Compound & Space group & Theory & Shear modulus [GPa] & Young's modulus (Y) [GPa] \\
\hline
Ta3Sc4C7 & R-3m, #166 & DFT (PBEsol) & 165 & 401 \\